DFT-PBEsol predicts that a C interstitial in orthorhombic HfO$_{2}$ in Pca2$_{1}$ (most stable configuration on the diffusion path) (remark: a rival form or path lies close; not checked against measurements) has a charge-state -2 relaxation volume, Fermi level pinned to the valence band edge of 9.7 Å^3 and a relaxation volume at charge -2, Fermi level at the bottom of the conduction band of 6.1 Å^3. ωB97M-V without VV10//ωB97X-D3(BJ) gives gaseous SiMeBr (name: bromo(methyl)silicon) (remark: not checked against measurements) an isotropic static electronic polarizability of 10.1 Å^3. optB88-vdW//rev-vdW-DF2 predicts that SiClN(CH$_{3}$)$_{2}$* → N(CH$_{3}$)$_{2}$* + SiCl* on Si-terminated CoSi$_{2}$(111) (remark: the same calculation in rev-vdW-DF2 missed its lab check) has an activation energy from the adsorbed reactant of 0.59 eV. r²SCAN with HSE06 band edges predicts that Sb on Al's site in CuAu-ordered GaAlAs2 in P-4m2 (an ordered alloy) (remark: such peaks were too low in GaN) has a free-to-bound emission peak (radiative electron capture, initial q = +2) of 0.82 eV.